| Crystal | Symmetry | Case | Method | Remark | Result |
|---|---|---|---|---|---|
| TaCoSi | F-43m | substitutional Mo on the Ta site (Mo_Ta), substituted fraction x = 1/8 | HSE06 | doubtful | total spin moment per cell 0.250 Bohr magnetons; maximum atom-resolved spin moment 0.066 Bohr magnetons |
| NaAlP2S6 | Fdd2 | As substituting for S (site 2 of 3), 1 in 24 | LDA | - | total spin moment per cell 1 Bohr magnetons; maximum atom-resolved spin moment 0.755 Bohr magnetons |
| CsGeO6I | P312 | neutral Li interstitial, 27-atom cell | SCAN+rVV10 | - | total spin moment per cell 1 Bohr magnetons; maximum atom-resolved spin moment 0.152 Bohr magnetons |
| half-Heusler TiPtGe | F-43m | substitutional Ir on the Ge site (Ir_Ge), substituted fraction x = 1/8 | vdW-DF-C09 | doubtful: the moment doesn't fit the electron count, so bands are partly filled on this k-mesh | total spin moment per cell 0.553 Bohr magnetons; maximum atom-resolved spin moment 0.212 Bohr magnetons |
| ZrMn6AlSn5 | P-6m2 | neutral Al on the Sn site (Al_Sn) (site 3 of 4), 39-atom supercell | SOGGA | doubtful | total spin moment per cell 36.64 Bohr magnetons |
| Cu3Nb2O8 | P-1 | Ir substituting for Cu (site 1 of 2), 1 in 6 | r2SCAN | not the ground state | total spin moment per cell 4 Bohr magnetons; maximum atom-resolved spin moment 0.658 Bohr magnetons |
| tetragonal SrTiO3 | I4/mcm | substitutional Re on the Ti site (Re_Ti), substituted fraction x = 1/8 | PBEsol+SOC | doubtful: the moment doesn't fit the electron count, so bands are partly filled on this k-mesh | total spin moment per cell 2.538 Bohr magnetons; maximum atom-resolved spin moment 1.498 Bohr magnetons; max. abs. orbital moment on a single atom 0.143 Bohr magnetons |
| YHfCoAs2 | P63mc | neutral As on the Co site (As_Co), 30-atom supercell | PBEsol | doubtful: the moment doesn't fit the electron count, so bands are partly filled on this k-mesh | total spin moment per cell 0.778 Bohr magnetons; maximum atom-resolved spin moment 0.244 Bohr magnetons |
| tetragonal perovskite SrHfO3 | - | substitutional Na on the Hf site (Na_Hf), 25% Na-doped | PBEsol+SOC | - | total spin moment per cell 2.982 Bohr magnetons; maximum atom-resolved spin moment 0.454 Bohr magnetons; max. abs. orbital moment on a single atom 0.013 Bohr magnetons |
| Ba3V2O8 | R-3m | substitutional P on the O site (P_O) (5-fold site), 12.5% P-doped | vdW-DF-C09 | - | total spin moment per cell 1 Bohr magnetons; maximum atom-resolved spin moment 0.659 Bohr magnetons |
| Mg2WO5 | Cmcm | substitutional F on the O site (F_O) (3-fold site), substituted fraction x = 1/30 | r2SCAN+D3(BJ)-ATM | - | total spin moment per cell 1 Bohr magnetons; maximum atom-resolved spin moment 0.398 Bohr magnetons |
| Mg3CrN4 | Pmn21 | substitutional Si on the N site (Si_N) (site 1 of 3), 6.25% Si-doped | PBEsol | - | total spin moment per cell 1 Bohr magnetons; maximum atom-resolved spin moment 0.520 Bohr magnetons |
| MgCdSTe | R3m | Ag substituting for Cd (next to 1 S and 3 Te), 1 in 8 | LDA | doubtful | total spin moment per cell 0.357 Bohr magnetons; maximum atom-resolved spin moment 0.042 Bohr magnetons |
| Ba2NH | R3m | substitutional O on the N site (O_N), substituted fraction x = 1/7 | r2SCAN+D3(BJ) | doubtful | total spin moment per cell 0.000 Bohr magnetons; maximum atom-resolved spin moment 0.000 Bohr magnetons |
| Ag2CdZn3Ga2S8 | P1 | Ge substituting for Ga (site 2 of 2), 1 in 4 | r2SCAN | - | total spin moment per cell 1 Bohr magnetons; maximum atom-resolved spin moment 0.187 Bohr magnetons |
| MgZn2WO6 | R3 | In substituting for Zn (3-fold site), 1 in 8 | r2SCAN+D3(BJ) | - | total spin moment per cell 1 Bohr magnetons; maximum atom-resolved spin moment 0.168 Bohr magnetons |